Computed values

Task: estimate the HSE06 ΔSCF on r2SCAN geometries result for a Ga atom (with a share of the trapped electrons; neighbours O at 1.88, 1.88 and 1.93 Å; nearest metal In at 2.64 Å; 2.56 Å from the defect) at interstitial H (charge -1; as a hydroxyl; nearest metals Zn at 2.4 Å, Zn at 2.4 Å, In at 2.5 Å, Ga at 2.6 Å and In at 2.6 Å) in a-InGaZnO4 (cooling rate 270 K/ps) (remark: not checked against measurements; a learned potential made the glass; metals trap two of the electrons, and in HSE06 such forms are almost never as stable as charge +1; without the cell's charged background, about 0.2 eV higher per unit of positive charge).
Answer: core-level Ga 2p binding-energy shift (relative to its element's mean in the defect-free film) -0.42 eV